Calculated properties

compound; system; method; remark; result
F-substituted SnO2 (P42/mnm, O-site dopant fraction x = 2.08%, N_F = 1.1×10²¹ cm⁻³); periodic dopants in the neutral charge state, lattice vectors of the r2SCAN-relaxed undoped host, spin-orbit effects omitted; TASK on r2SCAN geometries; not checked against measurements; "shift of the valence band maximum on doping, referenced to the host atomic cores -0.047 eV; retained spectral weight at the valence band maximum (VBM) 97 %; percentage contribution of fluorine to the valence band maximum (VBM) 0.1 %; host-core-aligned shift of the conduction band minimum (CBM) with doping -0.113 eV; remaining spectral weight at the bottom of the conduction band 99 %; fraction of the conduction band edge state on fluorine 0.5 %"
Ca-substituted R3m InGaZnO4 (Zn-site fraction 6.25%, dopant density 7.7×10²⁰ cm⁻³); Ga/Zn layer-ordered crystal, periodic neutral dopants, pristine r2SCAN cell, no SOC; LAK on r2SCAN geometries; not checked against measurements; "shift of the valence band maximum on doping, referenced to the host atomic cores -0.040 eV; retained spectral weight at the valence band maximum (VBM) 93 %; percentage contribution of calcium to the valence band maximum (VBM) 0.3 %; host-core-aligned shift of the conduction band minimum (CBM) with doping 0.043 eV; remaining spectral weight at the bottom of the conduction band 98 %; fraction of the conduction band edge state on calcium 0.2 %"
C-doped SiGe (F-43m, 6.25% of Ge sites substituted, 1.5×10²¹ cm⁻³); ordered alloy phase, periodic dopants in the neutral charge state, undoped r2SCAN lattice vectors, spin-orbit effects omitted; HSE06 on r2SCAN geometries; not checked against measurements; "shift of the valence band maximum on doping, referenced to the host atomic cores -0.029 eV; retained spectral weight at the valence band maximum (VBM) 92 %; percentage contribution of carbon to the valence band maximum (VBM) 2.3 %; host-core-aligned shift of the conduction band minimum (CBM) with doping -0.038 eV; remaining spectral weight at the bottom of the conduction band 94 %; fraction of the conduction band edge state on carbon 1.8 %"
InGaZnO4 (R3m) with Mg on 11.1% of the Zn sites (1.4×10²¹ cm⁻³); crystal with Ga and Zn in separate layers, periodic array of neutral dopants, at the undoped r2SCAN lattice, no spin-orbit coupling; LAK on r2SCAN geometries; not checked against measurements; "shift of the valence band maximum on doping, referenced to the host atomic cores -0.064 eV; retained spectral weight at the valence band maximum (VBM) 92 %; percentage contribution of magnesium to the valence band maximum (VBM) 0.1 %; host-core-aligned shift of the conduction band minimum (CBM) with doping 0.035 eV; remaining spectral weight at the bottom of the conduction band 100 %; fraction of the conduction band edge state on magnesium 0.4 %"
SnO2 (P42/mnm) doped on the Sn site at an atomic ratio Zr/(Zr + Sn) = 2.08% (5.7×10²⁰ cm⁻³); periodic dopants in the neutral charge state, lattice vectors of the r2SCAN-relaxed undoped host, spin-orbit effects omitted; LAK on r2SCAN geometries; not checked against measurements; "shift of the valence band maximum on doping, referenced to the host atomic cores -0.002 eV; retained spectral weight at the valence band maximum (VBM) 100 %; percentage contribution of zirconium to the valence band maximum (VBM) 0.0 %; host-core-aligned shift of the conduction band minimum (CBM) with doping 0.087 eV; remaining spectral weight at the bottom of the conduction band 97 %; fraction of the conduction band edge state on zirconium 0.3 %"
bulk ZnO (P63mc) in which sulfur occupies 2.78% of the oxygen positions (impurity density 1.2×10²¹ cm⁻³); periodic dopants in the neutral charge state, lattice vectors of the r2SCAN-relaxed undoped host, spin-orbit effects omitted; r2SCAN meta-GGA; not checked against measurements; "shift of the valence band maximum on doping, referenced to the host atomic cores 0.100 eV; retained spectral weight at the valence band maximum (VBM) 80 %; percentage contribution of sulfur to the valence band maximum (VBM) 8.2 %; host-core-aligned shift of the conduction band minimum (CBM) with doping 0.096 eV; remaining spectral weight at the bottom of the conduction band 97 %; fraction of the conduction band edge state on sulfur 1.4 %"
SnO2 (P42/mnm) doped on the O site at an atomic ratio H/(H + O) = 1.04% (5.7×10²⁰ cm⁻³); periodic dopants in the neutral charge state, lattice vectors of the r2SCAN-relaxed undoped host, spin-orbit effects omitted; TASK on r2SCAN geometries; not checked against measurements; "shift of the valence band maximum on doping, referenced to the host atomic cores -0.020 eV; retained spectral weight at the valence band maximum (VBM) 96 %; percentage contribution of hydrogen to the valence band maximum (VBM) 0.0 %; host-core-aligned shift of the conduction band minimum (CBM) with doping 0.081 eV; remaining spectral weight at the bottom of the conduction band 98 %; fraction of the conduction band edge state on hydrogen 0.9 %"
2H-MoTe2 (space group P63/mmc) with As replacing 2.08% of the Te atoms (5.4×10²⁰ cm⁻³); periodically doped bulk layered solid, neutral dopants, cell held at the pristine r2SCAN+rVV10 size and shape, no spin-orbit interaction; r2SCAN on r2SCAN+rVV10 geometries; not checked against measurements; "shift of the valence band maximum on doping, referenced to the host atomic cores 0.127 eV; retained spectral weight at the valence band maximum (VBM) 79 %; percentage contribution of arsenic to the valence band maximum (VBM) 5.8 %; host-core-aligned shift of the conduction band minimum (CBM) with doping 0.029 eV; remaining spectral weight at the bottom of the conduction band 98 %; fraction of the conduction band edge state on arsenic 0.2 %"